DFT results

Al(CH₂CHCH₂)(ads) → Al(ads) + CH₂CHCH₂(ads) on RhAl(110) with mixed Al/Rh termination | RPBE//rev-vdW-DF2 | intrinsic activation energy of the surface step, from the adsorbed reactant 1.16 eV
gas-phase reaction Hf(CH3)2Cp2 + SiF(OH)(OSiH3)2 → Hf(OSiF(OSiH3)2)(CH3)Cp2 + CH4, second reactant: a molecular model of a silanol beside a fluoride; surface modeled: silica | ωB97M-V//ωB97X-D3(BJ) (remark: not checked against measurements) | ΔrH(298 K) -208.3 kJ mol⁻¹ | Gibbs free energy change for the reaction at 100 °C and 1 bar -179.7 kJ mol⁻¹ | Gibbs free energy change for the reaction at 200 °C and 1 bar -171.3 kJ mol⁻¹ | Gibbs free energy change for the reaction at 300 °C and 1 bar -162.5 kJ mol⁻¹ | Gibbs free energy change for the reaction at 400 °C and 1 bar -153.6 kJ mol⁻¹
amorphous InGaZnO4, O atom (neighbours Ga at 1.86 Å (which has 4 O), Zn at 1.99 Å (4 O), In at 2.14 Å (6 O); 2.71 Å from the defect) at an O vacancy (charge 0; the missing O was bonded to 3 In and 1 Zn; nearest metals In at 1.5 Å, In at 2.0 Å, In at 2.4 Å, Zn at 2.5 Å and Zn at 3.1 Å) | HSE06 on r²SCAN geometries (remark: such values missed their lab check; a learned potential made the glass) | ¹⁷O quadrupole coupling C_Q (eQV_zz/h) 3.80 MHz | EFG asymmetry parameter η 0.59
alpha-quartz SiO2 [P3221], Ge on Si's site next to P on Si's site, charge 0, spin 1/2, about C1 symmetry | hybrid DFT (HSE06) (remark: this charge is never the stable one) | combined contribution of all germanium atoms to the net spin magnetisation 0.49 electrons | combined contribution of all oxygen atoms to the net spin magnetisation 0.48 electrons | combined contribution of all phosphorus atoms to the net spin magnetisation 0.01 electrons | combined contribution of all silicon atoms to the net spin magnetisation 0.01 electrons